Computed values

[r2SCAN ΔSCF] amorphous InGaZnO4 of low density (5.53 g/cm³), O atom (neighbours Zn at 1.89 Å (which has 4 O), In at 2.18 Å (5 O), In at 2.20 Å (5 O), In at 2.24 Å (6 O); 2.63 Å from the defect) at interstitial H (charge -1; as H on metal; nearest metals In at 1.8 Å, In at 2.3 Å, Ga at 3.2 Å, Zn at 3.5 Å and Ga at 3.5 Å) (remark: not checked against measurements; a learned potential made the glass; usually not the lowest form at this charge; without the cell's charged background, about 0.2 eV higher per unit of positive charge): O 1s core-level binding energy shift relative to the O average in the defect-free film = -0.74 eV